First-principles data

Calculations on Pd at the In position (Pd_In) in c-In2O3 (charge 0, spin 1/2, on the In site with 6 O at a mean 2.18 Å, about Ci symmetry, nucleus: O with 1 Pd at 2.06 Å and 3 In at 2.18 to 2.24 Å, 2.06 Å from the atom with the most spin, mean of 2 alike) with r²SCAN on HSE06 geometries (remark: in a test radical the isotropic part was over 25% off the all-electron value) yield an isotropic ¹⁷O hyperfine coupling a of -14.3 MHz and an axial ¹⁷O hyperfine coupling b (A∥ = a + 2b) of -2.66 MHz.
With DD-PBE0 on HSE06 geometries, we obtain for a La–La defect pair (La_Hf–La_Hf) in monoclinic HfO2 (charge -1, spin 1/2, about C1 symmetry, nucleus: O with 3 Hf at 2.05 to 2.17 Å, 2.8 Å from the atom with the most spin) (remark: this charge is never the stable one) an isotropic ¹⁷O hyperfine coupling a of -6.72 MHz, an axial ¹⁷O hyperfine coupling b (A∥ = a + 2b) of -5.90 MHz, a quadrupole coupling eQVzz/h of ¹⁷O of 1.37 MHz and a net spin on the atom (in its Voronoi cell) of 0.033 electrons.
With PBEsol on HSE06 geometries, we obtain for an Al–F defect pair (Al_Ti–F_O) in rutile O2Ti (charge -1, spin 1/2, about C1 symmetry, nucleus: O with 3 Ti at 1.88 to 2.03 Å, 2.03 Å from the atom with the most spin, mean of 2 alike) an isotropic ¹⁷O hyperfine coupling a of 3.75 MHz, an axial ¹⁷O hyperfine coupling b (A∥ = a + 2b) of -1.72 MHz, a quadrupole coupling eQVzz/h of ¹⁷O of 0.97 MHz and a net spin on the atom (in its Voronoi cell) of 0.010 electrons.
With DD-PBE0 on HSE06 geometries, we obtain for a Sc–Y defect pair (Sc_Hf–Y_Hf) in ordered Hf0.5Zr0.5O2 (Pc) (polar orthorhombic phase, Hf and Zr in alternate (001) planes, charge -1, spin 1/2, about C1 symmetry, nucleus: O with 1 Sc at 2.05 Å, 1 Zr at 2.14 Å, 1 O at 2.33 Å and 1 Y at 2.43 Å, with the most spin) (remark: this charge is never the stable one) an isotropic ¹⁷O hyperfine coupling a of -45.5 MHz, an axial ¹⁷O hyperfine coupling b (A∥ = a + 2b) of -83.6 MHz, a quadrupole coupling eQVzz/h of ¹⁷O of -9.26 MHz and a net spin on the atom (in its Voronoi cell) of 0.540 electrons.
With r²SCAN on HSE06 geometries, we obtain for a La–O defect pair (La_Al–O_i) in alpha-Al2O3 (R-3c) (charge -1, spin 1/2, about C1 symmetry, nucleus: O with 4 Al at 1.82 to 2.02 Å, 3.9 Å from the atom with the most spin) (remark: this charge is never the stable one; in a test radical the isotropic part was over 25% off the all-electron value) an isotropic ¹⁷O hyperfine coupling a of -17.8 MHz and an axial ¹⁷O hyperfine coupling b (A∥ = a + 2b) of -4.76 MHz.
Calculations on a Cl–Y defect pair (Cl_O–Y_Zr) in baddeleyite (O2Zr) (charge -1, spin 1/2, on the O site with 3 Zr at a mean 2.09 Å, about C1 symmetry, nucleus: O with 4 Zr at 2.12 to 2.34 Å, 2.12 Å from the atom with the most spin) with hybrid DFT (HSE06) yield an isotropic ¹⁷O hyperfine coupling a of 2.04 MHz, an axial ¹⁷O hyperfine coupling b (A∥ = a + 2b) of -6.33 MHz, a quadrupole coupling eQVzz/h of ¹⁷O of 0.20 MHz, a field-gradient asymmetry η of 0.75, a net spin on the atom (in its Voronoi cell) of 0.069 electrons and a net p spin on the atom (in its PAW sphere) of 0.013 electrons.
With DD-PBE0 on HSE06 geometries, we obtain for a N–Ti defect pair (N_O–Ti_Hf) in hafnon (HfO4Si) (charge 0, spin 1/2, about Cs symmetry, nucleus: O with 1 Si at 1.62 Å and 2 Hf at 2.11 to 2.26 Å, 2.84 Å from the atom with the most spin, mean of 2 alike) an isotropic ¹⁷O hyperfine coupling a of -1.87 MHz, an axial ¹⁷O hyperfine coupling b (A∥ = a + 2b) of -2.36 MHz and a net spin on the atom (in its Voronoi cell) of 0.011 electrons.
With hybrid DFT (HSE06), we obtain for Cd at the Ti position (Cd_Ti) in tetragonal O3SrTi (I4/mcm) (charge -1, spin 1/2, about C1 symmetry, nucleus: O with 1 Ti at 1.81 Å, 1 Cd at 2.14 Å and 4 Sr at 2.58 to 3.04 Å, 5.01 Å from the atom with the most spin) (remark: this charge is never the stable one; some of the distortion may be the host's own) an isotropic ¹⁷O hyperfine coupling a of -4.08 MHz, an axial ¹⁷O hyperfine coupling b (A∥ = a + 2b) of -2.13 MHz, a quadrupole coupling eQVzz/h of ¹⁷O of -1.49 MHz, a field-gradient asymmetry η of 0.24, a net spin on the atom (in its Voronoi cell) of 0.011 electrons and a net s spin on the atom (in its PAW sphere) of 0.001 electrons.
With r²SCAN on HSE06 geometries, we obtain for Sn at the La position (Sn_La) in A-type La2O3 (charge -2, spin 1/2, about C1 symmetry, nucleus: O with 5 La at 2.39 to 2.88 Å, 3.38 Å from the atom with the most spin) (remark: this charge is never the stable one; in a test radical the isotropic part was over 25% off the all-electron value) an isotropic ¹⁷O hyperfine coupling a of -9.40 MHz and an axial ¹⁷O hyperfine coupling b (A∥ = a + 2b) of -2.53 MHz.
Calculations on a F–Zr defect pair (F_O–Zr_Y) in C-type O3Y2 (charge -1, spin 1/2, on the Y site with 6 O at a mean 2.28 Å, about C1 symmetry, nucleus: O with 4 Y at 2.22 to 2.30 Å, 4.07 Å from the atom with the most spin) with DD-PBE0 on HSE06 geometries yield an isotropic ¹⁷O hyperfine coupling a of -17.7 MHz, an axial ¹⁷O hyperfine coupling b (A∥ = a + 2b) of -3.85 MHz, a quadrupole coupling eQVzz/h of ¹⁷O of 0.93 MHz and a net spin on the atom (in its Voronoi cell) of 0.071 electrons.
Calculations on Mo on Sn's site in rutile SnO2 (P42/mnm) (charge +1, spin 1/2, about D2h symmetry, nucleus: O with 3 Sn at 2.06 Å, 3.61 Å from the atom with the most spin, mean of 4 alike) with PBEsol on HSE06 geometries yield an isotropic ¹⁷O hyperfine coupling a of 0.01 MHz, an axial ¹⁷O hyperfine coupling b (A∥ = a + 2b) of 0.17 MHz, a quadrupole coupling eQVzz/h of ¹⁷O of 6.59 MHz and a net spin on the atom (in its Voronoi cell) of 0.001 electrons.
With PBEsol on HSE06 geometries, we obtain for Pd at the Zn position (Pd_Zn) in wurtzite OZn (P6_3mc) (charge +2, spin 1, about C3v symmetry, nucleus: O with 3 Zn at 2.00 to 2.01 Å and 1 Pd at 2.01 Å, 2.01 Å from the atom with the most spin) an isotropic ¹⁷O hyperfine coupling a of -0.27 MHz, an axial ¹⁷O hyperfine coupling b (A∥ = a + 2b) of 0.89 MHz, a quadrupole coupling eQVzz/h of ¹⁷O of -4.27 MHz and a net spin on the atom (in its Voronoi cell) of -0.007 electrons.